First-principles data

crystal & symmetry & case & functional & remark & result \\
\hline
monoclinic Na2CO3 & - & under biaxial strain of +2.4% in the (100) plane & LDA & - & theoretical band gap 3.42 eV \\
gold aluminum sulfide (AuAl5S8) & F-43m & - & PBE+D4 & - & lowest optical phonon at the zone centre (negative if imaginary) 68.22 cm⁻¹ \\
RbLaCuO3 & Imm2 & at 6 GPa & revTPSS & - & density of states within about 0.2 eV of the Fermi level 0.144 states/eV per atom \\
K2AuBi & F-43m & - & PBE & without LO-TO splitting & highest zone-center phonon frequency 141 cm-1 \\